Simulation summary

When a (100)-oriented surface of tetragonal AlPt2CaGe (P4/nmm, no. 129) (6.1 Å thick layer) is calculated with r²SCAN (remark: doubtful), the near-Fermi-level density of states (DOS, window half-width ≈ 0.2 eV) is 0.398 states/eV per atom.

We ran HSEsol on monoclinic Hf5CN4 (C2/m, no. 12) and found that its near-Fermi-level density of states (DOS, window half-width ≈ 0.2 eV) is 0.229 states/eV per atom.

When a (010)-oriented surface of orthorhombic PtHfSi2 (Pmn21, no. 31) (17.1 Å thick layer) is calculated with PBEsol (remark: doubtful), the near-Fermi-level density of states (DOS, window half-width ≈ 0.2 eV) is 0.394 states/eV per atom.

We ran r²SCAN on the (101) surface of Pt4PdAu (P4/mmm) (10.8 Å film) and found that its near-Fermi-level density of states (DOS, window half-width ≈ 0.2 eV) is 1.321 states/eV per atom.

When a (101)-oriented surface of cubic Ti6CSb2 (Fm-3m, no. 225) (14.3 Å thick layer) is calculated with r²SCAN (remark: doubtful), the near-Fermi-level density of states (DOS, window half-width ≈ 0.2 eV) is 0.951 states/eV per atom.

When a (001) film of CuNi (~12 Å thick, outermost Cu replaced by Ru) is calculated with r²SCAN, the near-Fermi-level density of states (DOS, window half-width ≈ 0.2 eV) is 0.809 states/eV per atom, the DOS spin polarization near EF is -57.74 % and the maximum spin magnetic moment on a single atom is 1.965 Bohr magnetons.

We ran MVS on hexagonal ZnV4GeC2 (P-6m2, no. 187) and found that its near-Fermi-level density of states (DOS, window half-width ≈ 0.2 eV) is 0.537 states/eV per atom.

We ran HSE06 on a (100)-oriented surface of tetragonal Al3Mn (P42/mnm, no. 136) (15.5 Å thick layer) and found that its near-Fermi-level density of states (DOS, window half-width ≈ 0.2 eV) is 0.260 states/eV per atom, its DOS spin polarization near EF is 17.65 % and its maximum spin magnetic moment on a single atom is 4.237 Bohr magnetons.

When a (010)-oriented surface of monoclinic Pt2La3Ge4 (C2/m, no. 12) (8.7 Å thick layer) is calculated with HSE06, the near-Fermi-level density of states (DOS, window half-width ≈ 0.2 eV) is 0.564 states/eV per atom.

We ran PBEsol on a (11-20) film of Sc2InS (about 9 Å thick (on the ordered crystal's own axes), with Te for the outermost S) and found that its near-Fermi-level density of states (DOS, window half-width ≈ 0.2 eV) is 0.794 states/eV per atom.

When a (001)-oriented surface of orthorhombic Rh2MgSi (Cmcm, no. 63) (17.5 Å thick layer) is calculated with HSE06, the near-Fermi-level density of states (DOS, window half-width ≈ 0.2 eV) is 0.331 states/eV per atom.

We ran HSE06 on a (11-20)-oriented surface of hexagonal Ru3Mo2W (P-6m2, no. 187) (5.5 Å thick layer) and found that its near-Fermi-level density of states (DOS, window half-width ≈ 0.2 eV) is 0.695 states/eV per atom.

We ran PBEsol on tetragonal Ho2SbO2 (I4/mmm, no. 139) and found that its near-Fermi-level density of states (DOS, window half-width ≈ 0.2 eV) is 2.094 states/eV per atom, its DOS spin polarization near EF is -94.00 % and its maximum spin magnetic moment on a single atom is 3.730 Bohr magnetons.

We ran PBEsol on tetragonal NiUSb2 (P4/nmm, no. 129) and found that its near-Fermi-level density of states (DOS, window half-width ≈ 0.2 eV) is 1.942 states/eV per atom, its DOS spin polarization near EF is 75.19 % and its maximum spin magnetic moment on a single atom is 1.669 Bohr magnetons.

We ran SOGGA on a (100)-oriented surface of monoclinic Pd4PtTa2 (C2/m, no. 12) (13.3 Å thick layer) and found that its near-Fermi-level density of states (DOS, window half-width ≈ 0.2 eV) is 0.594 states/eV per atom.

When the (100) surface of WAg (Cmme) (6.3 Å film) is calculated with LDA, the near-Fermi-level density of states (DOS, window half-width ≈ 0.2 eV) is 0.573 states/eV per atom.

When a (100) film of AuPdLaGe2 (about 9 Å thick, orientation given in the ordered crystal's axes, with cadmium in place of the outermost gold) is calculated with MS-PBEl (remark: doubtful), the near-Fermi-level density of states (DOS, window half-width ≈ 0.2 eV) is 0.486 states/eV per atom.

When a (100)-oriented surface of tetragonal La2Sb (I4/mmm, no. 139) (4.6 Å thick layer) is calculated with r²SCAN, the near-Fermi-level density of states (DOS, window half-width ≈ 0.2 eV) is 1.765 states/eV per atom.

We ran PBEsol on tetragonal TaMgN2 (I41/amd, no. 141) and found that its near-Fermi-level density of states (DOS, window half-width ≈ 0.2 eV) is 0.217 states/eV per atom.

We ran HSE06 on a (11-20)-oriented surface of rhombohedral GaZn3La4 (R-3m, no. 166) (10.4 Å thick layer) and found that its near-Fermi-level density of states (DOS, window half-width ≈ 0.2 eV) is 0.681 states/eV per atom.

We ran PBEsol on a (10-10)-oriented surface of hexagonal Al3IrMg2 (P63/mmc, no. 194) (9.1 Å thick layer) and found that its near-Fermi-level density of states (DOS, window half-width ≈ 0.2 eV) is 0.435 states/eV per atom.

We ran optB86b-vdW on a (0001)-oriented surface of trigonal PtRh2 (P-3m1, no. 164) (6.6 Å thick layer) and found that its near-Fermi-level density of states (DOS, window half-width ≈ 0.2 eV) is 2.130 states/eV per atom.

When the (10-11) surface of GaGeSb (R-3m) (14.5 Å film) is calculated with r²SCAN, the near-Fermi-level density of states (DOS, window half-width ≈ 0.2 eV) is 0.275 states/eV per atom.

We ran PBEsol on a (110)-oriented surface of tetragonal Ru2NbTi (P4/mmm, no. 123) (8.6 Å thick layer) (remark: doubtful) and found that its near-Fermi-level density of states (DOS, window half-width ≈ 0.2 eV) is 0.782 states/eV per atom.